Computed values

| Crystal | Symmetry | Method | ρ [g/cm3] | Mean nearest-neighbor separation [Å] | a-axis length [Å] | b [Å] | Lattice parameter c [Å] | ∠(a, c) of the conventional cell [degrees] |
|---|---|---|---|---|---|---|---|---|
| TiSnS₄ | P2/m | r2SCAN+rVV10 | 3.807 | 2.472 | 5.827 | 3.535 | 6.243 | 91.09 |